DFT results

Nb3Au2 (I4/mmm) was studied in r2SCAN meta-GGA, where its average linear CTE at 100 K equals 6.5 10⁻⁶/K, its average linear CTE at 200 K equals 8.3 10⁻⁶/K, its average linear CTE at 300 K equals 8.7 10⁻⁶/K, its average linear CTE at 400 K equals 8.9 10⁻⁶/K, its average linear CTE at 500 K equals 9.0 10⁻⁶/K and its average linear CTE at 700 K equals 9.1 10⁻⁶/K.